rSCAN gives MoSiC2 (space group P6_3mc, #186) an electronic density of states near the Fermi level (within about 0.4 eV) of 0.393 states/eV per atom.
LDA (VWN) gives germanium at the silicon position in full-Heusler Co2FeSi (12.5% Ge) a total spin magnetic moment of the cell of 42.01 Bohr magnetons and a maximum site-projected spin moment of 2.701 Bohr magnetons.
r2SCAN meta-GGA predicts that a (11-20)-oriented surface of Hf2CN (space group R-3m, #166) (8.0 Å film) has an electronic density of states near the Fermi level (within about 0.2 eV) of 0.253 states/eV per atom.
WC predicts that Zn6AlGa3O12 (space group Pm, #6) (remark: doubtful: it includes the strain energy of another functional's geometry) has a heat of formation of -1.73 eV atom⁻¹.
DFT (PBE) predicts that a neutral titanium vacancy defect (next to 3 N) in Ti4Al2CN (space group P-3m1, #164) (32-atom cell, from the pure elements) has a formation energy E_f of 3.47 eV.
r2SCAN meta-GGA predicts that O substituting for N (site 2 of 2) in La2Hf3CN4 (space group R-3m) (25% O) has an electronic density of states near the Fermi level (within about 0.4 eV) of 0.243 states/eV per atom.
DFT (PBEsol) gives Fe2CoNi (space group P4/mmm, #123) an electronic density of states near the Fermi level (within about 0.2 eV) of 1.409 states/eV per atom, an average Fermi velocity of 2.397 10⁵ m/s, a spin polarisation near the Fermi level of 36.73 % and a maximum site-projected spin moment of 2.001 Bohr magnetons.
DFT (PBEsol) predicts that a (11-20)-oriented surface of Pb2SSe (space group R-3m, #166) (8.5 Å film) has an ionization potential of 4.66 eV.
DFT (PBE) predicts that the (001) surface of TaNb2C3 (space group Immm) (4.8 Å film) has a WF of 3.94 eV.
SCAN predicts that a (110)-oriented surface of Y2ScInN4 (space group P4mm, #99) (4.7 Å film) has an ionization potential of 3.46 eV.
HSE06 hybrid DFT predicts that Y2ScGaN4 (space group R3m) has a calculated lowest direct bandgap of 2.402 eV.
DFT-LDA predicts that Se substituting for S (site 2 of 4) in NbW2SnS8 (space group P-6m2) (1 in 24) (remark: doubtful: it includes the strain energy of another functional's geometry) has a ΔE_sub of 0.79 eV.
DFT (PBEsol) predicts that B4SbP3 (space group P-43m, #215) has a density of 4.125 g/cm3, an average nearest-neighbor distance of 2.016 Å, a cell parameter a of 4.700 Å, an average distance from P to its 4 nearest neighbors of 1.994 Å and an average distance from Sb to its 4 nearest neighbors of 2.170 Å.
vdW-DF-C09 gives phosphorus at the sulfur position (site 2 of 2) in Mo2S2SeTe (space group P3m1, #156) (1 in 8) (remark: doubtful: it includes the strain energy of another functional's geometry) a ΔE_sub of 1.60 eV.
DFT (PBE) gives sulfur at the nitrogen position (next to 1 Cr and 3 Fe) in CrFeN2 (space group P3m1, #156) (12.5% S) a cell parameter a of 3.109 Å, a lattice parameter c of 4.983 Å, a mean distance between the dopant and its 4 nearest neighbours of 2.282 Å and a per-atom volume change ΔV/V0 of 3.299 %.
PET-OMat-S (machine-learned potential) predicts that Mn2Fe5Co (space group C2/m, #12) has a Voigt–Reuss–Hill shear modulus of 83.07 GPa, a polycrystalline Young's modulus (Hill) of 209.7 GPa, a frequency of the highest optical mode at Γ in the computed cell of 315.3 cm-1, an enthalpy of mixing ΔH_mix from the R-3m end members MnFe3 and MnCo3 of -8.843 meV/atom, a polycrystalline Poisson's ratio ν (Hill average) of 0.262 and an aggregate compressional wave velocity VP of 5.591 km/s.
DFT-LDA predicts that a (10-10)-oriented surface of breithauptite (NiSb) (6.9 Å film) has a WF of 4.78 eV.
r2SCAN meta-GGA predicts that a neutral O vacancy (next to 2 Ge and 1 Sn) in SnGeO4 (space group P2/c) (24-atom cell) has a mean outward relaxation of the nearest neighbours around the defect of -0.071 Å and a max. displacement of host atoms of 0.520 Å.
SevenNet-0 (machine-learned potential) gives the (010) surface of TaW6 (space group Fmmm) (11.2 Å film) a surface energy σ of 3.06 J m⁻².
rev-vdW-DF2 predicts that a sheet of SnGeSe2 (space group Pmc21) (2 layers) (remark: doubtful) has an electron affinity of 4.16 eV.
DFT-LDA gives the (11-20) surface of InGaPSb (space group P3m1) (8.4 Å film) a calculated VBM–CBM gap of 0.93 eV.
DFT (PBEsol) predicts that mercury at the indium position (site 2 of 2) in In5GaN6 (space group P31m, #157) (1 in 15) (remark: doubtful: the moment doesn't fit the electron count, so bands are partly filled on this k-mesh) has a total spin magnetic moment of the cell of 0.511 Bohr magnetons and a maximum site-projected spin moment of 0.053 Bohr magnetons.
SevenNet-0 (machine-learned potential) predicts that a (100)-oriented surface of PdNiSi2 (space group Pmn2_1, #31) (5.1 Å film) has a surface energy σ of 0.98 J m⁻².
MACE-MPA-0 (machine-learned potential) predicts that a neutral Zr-on-Hf antisite in Zr3HfO8 (space group P-4m2) (48-atom cell, from the pure elements) has a formation energy E_f of 0.58 eV.
DFT (PBEsol) predicts that ZrGe2Si3N8 (space group Pm, #6) has a heat of formation of -0.82 eV atom⁻¹.
As measured, HfO2 (phase not stated) has an electron affinity of 2.7 eV. HSE06@PBE gives the (100) surface of HfO2 (space group Pca21) (5.3 Å film) an electron affinity of 2.64 eV.
r2SCAN meta-GGA gives K2ReI3Cl3 (space group Fmm2, #42) a maximum site-projected spin moment of 2.521 Bohr magnetons.
DFT (PBEsol) gives a (100)-oriented surface of LiCuBr2 (space group Pmn2_1, #31) (8.0 Å film) an ionization potential of 5.18 eV.
DFT (PBEsol) predicts that a (11-20)-oriented surface of InGaMgO4 (space group R3m, #160) (8.4 Å film) has an ionization potential of 6.03 eV.
DFT (PBEsol) predicts that antimony at the selenium position in MnSe2O6 (space group P2_1/c, #14) (25% Sb) (remark: doubtful) has a calculated largest gap near EF of 0.672 eV.
r2SCAN meta-GGA gives SiGeO4 (space group Pnc2) a V/N of 8.4 Å³/atom.
DFT (PBEsol) gives an atomically thin sheet of HfSSe (space group P3m1, #156) (4 layers) (remark: doubtful) an ionization potential of 5.98 eV.